Calculated properties

crystal & space group & system & method & remark & formation energy [eV/atom] \\
\hline
trigonal Mg$_5$CaP$_4$ & P-3m1 & - & SevenNet-l3i5+D3(BJ) (machine-learned potential) & - & -0.82 \\
monoclinic MoAs$_2$ & C2/m & initial space group C2/m & MS0 & doubtful: it includes the strain energy of another functional's geometry & -0.29 \\
hexagonal LiNa$_2$Sb & P6$_3$/mmc & - & PET-OMat-S (machine-learned potential) & - & -0.50 \\
tetragonal RuMoNb$_2$ & P4/mmm & - & DFT (LDA) & - & -0.23 \\
trigonal TiPtTe$_3$S & P3m1 & - & rVV10 & - & -0.63 \\
orthorhombic Li$_4$RbCsAs$_2$ & Pmm2 & - & DFT (PBEsol) & - & -0.57 \\
orthorhombic Ag$_2$RbKO$_4$ & Amm2 & - & r2SCAN+D4 & - & -0.77 \\
orthorhombic Mg$_2$Ba$_2$SeS$_3$ & Pmm2 & - & PET-OMat-S (machine-learned potential) & - & -1.72 \\
orthorhombic FeNbTi & Imma & - & DFT (PBEsol) & - & -0.09 \\
rhombohedral Ge$_2$AlTaO$_6$ & R-3m & - & MACE-MPA-0 (machine-learned potential) & - & -2.19 \\
rhombohedral RhRb$_3$F$_6$ & R-3 & - & DFT (r2SCAN) & - & -2.61 \\
tetragonal Ru$_3$Mo$_2$ & I4/mmm & - & AM05 & doubtful: it includes the strain energy of another functional's geometry & 0.28 \\
rhombohedral TaBiBa$_2$O$_6$ & - & - & DFT (r2SCAN) & - & -2.77 \\
orthorhombic FeScO$_3$ & Amm2 & - & LAK & not the ground state; doubtful: it includes the strain energy of another functional's geometry & -2.81 \\
Au4CuGaAs & P4/mmm & - & DFT (LDA) & doubtful: it includes the strain energy of another functional's geometry & 0.07 \\
CsLiMnTe2 & I-4m2 & - & DFT (PBEsol) & not the ground state & -0.71 \\
rhombohedral Cu$_2$MgBa & R-3m & - & DFT (PBEsol) & - & -0.03 \\
cubic ScBa$_2$AsO$_6$ & Fm-3m & - & DFT (r2SCAN) & - & -2.83 \\
hexagonal ScSeF & P6$_3$/mmc & - & DFT (PBEsol) & - & -2.53 \\
tetragonal HfTi$_3$CN$_3$ & P4/mmm & - & WC & doubtful: it includes the strain energy of another functional's geometry & -1.85 \\
tetragonal Pd$_5$Mn & P4/mmm & - & DFT (PBEsol) & not the ground state & -0.05 \\
monoclinic PbAu & P2$_1$/m & - & hybrid DFT (HSE06) & doubtful: it includes the strain energy of another functional's geometry & -0.07 \\
Sc2AuAl3 & Pmm2 & - & optB88-vdW & doubtful: it includes the strain energy of another functional's geometry & -0.63 \\
tetragonal SnIn$_2$S & I-42d & - & N12 & - & -0.09 \\
monoclinic InSi$_3$C$_3$N & Pm & - & DFT (r2SCAN) & - & -0.28 \\
tetragonal In$_2$Co & I4/mcm & - & DFT (PBEsol) & - & -0.01 \\
MoIn4 & Im-3m & - & MACE-MPA-0 (machine-learned potential) & - & 0.11 \\
tetragonal Al$_3$In$_2$P$_5$ & I-4m2 & - & WC & doubtful: it includes the strain energy of another functional's geometry & -0.43 \\
rhombohedral Zn$_4$MgS$_3$Te$_2$ & R3m & - & r2SCAN+SOC & doubtful: it includes the strain energy of another functional's geometry & -0.81 \\
rhombohedral Al$_3$NiTi$_2$ & R-3m & - & DFT (r2SCAN) & - & -0.53 \\
trigonal RhLa$_2$ & P-3m1 & - & hybrid DFT (HSE06) & - & -0.67 \\
Ta2VMnCo2 & C2/m & - & MACE-MPA-0 (machine-learned potential) & - & -0.27 \\